Simulation summary

We ran CCSD(T)//ωB97X-D3(BJ) on the gas-phase dissociative electron attachment e⁻ + BCl2(OMe) → BCl(OMe) + Cl⁻ (remark: not checked against measurements) and found that its thermochemical threshold energy at 0 K is 1.61 eV.
We ran ωB97M-V//ωB97X-D3(BJ) on the gas-phase dissociative electron attachment e⁻ + IrCp(CO)(CNMe) → Ir(CO)(CNMe) + Cp⁻ (CNMe: methyl isocyanide) (remark: not checked against measurements) and found that its thermochemical threshold energy at 0 K is 1.97 eV.